Simulation summary

Formula & System & Theory & Remark & EB(Ru 3d5/2) (EF = 0, calibrated to one experimental line) [eV] & XPS chemical shift of Ru 3d5/2 from the substrate component [eV] \\
\hline
Ru(0001), with a quarter layer of O in hcp hollows (2×2) & surface Ru atom (bonded to 9 Ru, and to O and C of the adsorbate; 1.2 Å below the adsorbate-free surface's top heavy atom; one of 3 alike) beside intact adsorbed Cr(CO)6, coverage 0.99 per nm² & RPBE ΔSCF on r2SCAN+rVV10 geometries & its lab check passed, but had no case like this; at best metastable, as a reacted form is lower & 279.85 & -0.14 \\